[r2SCAN+U] NaTi2O4 (space group P1, triclinic): calculated E_g = 0.69 eV
[DFT-PBE] V5S4 (space group I4/m, tetragonal): net magnetic moment μ = 0.00 μ_B/atom
[r2SCAN+D4] NbSiS2Br6 (space group P-1, triclinic): calculated E_g = 1.87 eV
[DFT-r2SCAN] MgAuAl (space group F-43m, cubic): bulk modulus K = 85 GPa
[DFT-r2SCAN] CH3NH3SnI3 (space group R3m): net magnetic moment μ = 0.00 μ_B/atom
[DFT-PBE] K2ZrP2 (space group Ibam, orthorhombic): net magnetic moment μ = 0.00 μ_B/atom
[DFT-PBE] Li2FeF4 (space group Cmmm, orthorhombic): E_form = -2.49 eV per atom
[r2SCAN+U+rVV10] Cs3HgMn2Cl9 (space group R-3m): net magnetic moment μ = 0.00 μ_B/atom
[r2SCAN+rVV10] IrTe2Cl (space group Pca2_1, orthorhombic): E_form = -0.56 eV per atom
[LAK] SrCa5P4 (space group C2, monoclinic): net magnetic moment μ = 0.00 μ_B/atom
[DFT-HSE06] La2Mg3Sb4 (space group P-3m1, trigonal): calculated E_g^dir = 0.77 eV
[DFT-HSE06] Bi3AsO6 (space group R-3m, rhombohedral): calculated E_g^dir = 3.35 eV